YLa₇ (space group Fm3̄m) | r²SCAN | reflectance at a wavelength of 450 nm: 71 % | reflectance at a wavelength of 550 nm: 73 % | reflectance at a wavelength of 633 nm: 69 % | reflectance at a wavelength of 650 nm: 69 %